First-principles data

Calculations on V2CGe (R-3m) with DFT-HSE06 yield a lowest optical phonon frequency at Γ (imaginary shown as negative) of 99.55 cm⁻¹.

Calculations on In2Ga3P3As2 (R3m) with MACE-MPA-0+D3(BJ) (machine-learned potential) yield a lowest optical phonon frequency at Γ (imaginary shown as negative) of 38.17 cm⁻¹.

Calculations on Be4Zn4S7Se (P3m1) with DFT-r2SCAN yield a lowest optical phonon frequency at Γ (imaginary shown as negative) of 41.06 cm⁻¹, a one-third of the trace of the high-frequency dielectric tensor of 5.249, a n_∞ (orientational average) of 2.291 and a birefringence Δn (n_e − n_o) of 0.041.

Calculations on V4AuGa (Cmmm) with DFT-PBEsol yield a lowest optical phonon frequency at Γ (imaginary shown as negative) of 68.48 cm⁻¹, an electron-phonon mass enhancement parameter λ of 0.699 and an electron MFP at 300 K of 1.664 nm.